DFT results

- methylated amorphous SiO2 (a model of SiOCH), with 2.8 Si-CH3 and 1.4 OH per nm², carrying the product of O-H* + Ru(dmbd)(CO)3 → O-Ru(CO)3(dmbd·H)*, reaction Ru(CO)3(dmbd·H)* + H2 → RuH(CO)3* + dmbd·H2, 1.45 nm² cell, gas at 10 Pa: transition-state theory on HSE06-D3(BJ)//r2SCAN+rVV10 (remark: not checked against measurements; a higher saddle may lie on the way; one patch of a glass that a learned potential made; the slab may have a lower form) kB T² d ln k/dT for the reaction from the adsorbed state at 250 °C 0.88 eV, log10[k(250 °C)/s⁻¹] for the adsorbed precursor state reacting 3.0, log10 of the reverse rate constant in s⁻¹ at 250 °C 4.4, log10 of the reactive sticking probability at 250 °C -9.7
- clean Ru(0001), reaction [C2H5O]* + MoO2Cl2 → Cl* + [C2H5O]MoO2Cl at a full inhibitor layer of ethanol (bound by EtOH → C2H5O* + ½ H2; 5.7 per nm²), 1.57 nm² supercell, gas pressure 10 Pa: transition-state theory on r2SCAN+rVV10 (remark: not checked against measurements; a higher saddle may lie on the way; a lower path may exist; from a constrained structure, not a true saddle; the adsorbed precursor is ionized, so this holds only at about one per cell; the top may be a constrained point on the way into the layer; with estimated vibrations) kB T² d ln k/dT for the reaction from the adsorbed state at 400 °C 0.46 eV, log10 of the prefactor of the reaction from the adsorbed state in s⁻¹ at 400 °C 12.2, log10[k(400 °C)/s⁻¹] for the adsorbed precursor state reacting 8.8
- amorphous Si3N4 with 4.3 NH2 and 4.3 NH per nm², reaction N-H* + Hf(OiPr)4 → N-Hf(OiPr)3* + iPrOH (Hf(OiPr)4 = tetraisopropoxohafnium) at a full inhibitor layer of acetic acid (bound by AcOH + NH2* → C2H3O2* + NH3; 4.3 per nm²), less one molecule per cell,, 1.16 nm² cell, gas at 10 Pa: transition-state theory on r2SCAN+rVV10 (remark: not checked against measurements; crowded by its periodic images; its edge-sharing tetrahedra may be unusually reactive; one patch of a glass that a learned potential made; the slab has a lower form; with estimated vibrations) kB T² d ln k/dT for the reaction from the adsorbed state at 250 °C 1.10 eV, log10 of the prefactor of the reaction from the adsorbed state in s⁻¹ at 250 °C 13.1, log10[k(250 °C)/s⁻¹] for the adsorbed precursor state reacting 2.5
- clean W(110), reaction MoCl5 → MoCl5* (between the inhibitors) at a full inhibitor layer of ethanol (bound by EtOH → C2H5O* + ½ H2; 6.7 per nm²), less one molecule per cell,, 1.48 nm² supercell, gas pressure 10 Pa: transition-state theory on rev-vdW-DF2//r2SCAN+rVV10 (remark: not checked against measurements; each molecule is taken to wait as the bound ion; from a constrained structure, not a true saddle; the adsorbed precursor is ionized, so this holds only at about one per cell; the inhibitors move aside, over an unknown barrier; the reference layer relaxed to a lower form; the top may be a constrained point on the way into the layer; with estimated vibrations) kB T² d ln k/dT for the reaction from the adsorbed state at 400 °C 0.90 eV, log10[k(400 °C)/s⁻¹] for the adsorbed precursor state reacting 5.4